Simulation summary

| compound | space group | system | functional | remark | result |
|---|---|---|---|---|---|
| ordered Sn0.75Ge0.25O | I4mm | - | rev-vdW-DF2 | - | mean atomic volume 17.0 Å^3/atom |
| CoFe(010) surface | Cmmm | film thickness 8.0 Å | LDA | doubtful: it includes the strain energy of another functional's geometry | specific surface energy 2.88 J/m² |
| zinc-blende FeN | F-43m | (110) surface, 9.0 Å film | WC | - | specific surface energy 1.78 J/m² |
| CsMnCl3 | R3m | neutral V_Cs defect (site 3 of 3), pure-element reservoirs, 30-atom supercell | PBE | doubtful: it includes the strain energy of another functional's geometry | formation energy 4.02 eV |